Computed values

An O atom (bonded to 2 Ga and 1 Zn; 3.86 Å from the defect) at an O vacancy (charge +2; the missing O was bonded to 4 Zn; nearest metals Zn at 2.4 Å, Zn at 2.8 Å, Zn at 3.0 Å, Zn at 3.1 Å and Ga at 3.6 Å) in a-InGaZnO (In:Ga:Zn = 1:3:6) was studied in LAK on r2SCAN geometries (remark: such values missed their lab check; a learned potential made the glass; includes a lasting rearrangement of the glass), where its ¹⁷O QCC (C_Q) equals -4.94 MHz.
Within r2SCAN+rVV10, a neutral S atom on Ge's site in H/Ge(111) (A = 1.25 nm² per surface cell) (remark: this method missed its lab check; includes a rearrangement of the surface; the dopant has lost some of that site's bonds) is found to have a segregation energy to the first (surface) atomic layer, referenced to the eighth layer (negative if favorable) of -0.68 eV.